Computed values

amorphous Hf53Si47 oxynitride with 8% N; r2SCAN meta-GGA (remark: a learned potential made the glass); static dielectric constant ε$_0$: 9.38
amorphous Ti80Nb20 oxide; r2SCAN meta-GGA (remark: a learned potential made the glass); static dielectric constant ε$_0$: 31.0